formula; symmetry; system; method; remark; result
L12 Ni3Sn; -; Hf_Sn defect, site fraction 1/8; DFT (r2SCAN); -; energy of substitution -1.34 eV
Ge3LaPt6Si; P-6m2; Au_Pt defect (11-fold site), site fraction 1/18; DFT (r2SCAN); -; "a-axis length 7.225 Å; lattice parameter c 4.061 Å; average distance from the dopant site to its 11 nearest neighbors 2.847 Å; lattice volume change on a per-atom basis 0.801 %"
CGe4SiSn2; Pm; -; DFT (PBEsol); -; E_form 0.32 eV atom⁻¹
silver tetrabromomercurate(II); I-42m; (101) face, 16.1 Å thick film; r2SCAN+SOC; -; valence band maximum below the vacuum level 6.71 eV
Ru3PtGa4; R-3m; -; SevenNet-l3i5 (machine-learned potential); without LO-TO splitting; highest phonon wavenumber at q = 0 (without LO–TO splitting) 194 1/cm
C4SiTiW2; P3m1; -; HSEsol; doubtful: the average over energy may be far from the value at the Fermi level itself, and can even change the other way; density of states within about 0.4 eV of the Fermi energy 0.310 states/eV per atom
Ca6GeN6Si; R3; -; PET-OMAD-S (machine-learned potential); -; "speed of sound (shear waves, polycrystal) 4.618 km/s; Debye temperature from elastic constants 609.8 K"
Cs4PtO4; I4/m; -; DFT (PBEsol); -; frequency of the lowest Γ-point optical mode (negative values denote imaginary frequencies) 58.32 1/cm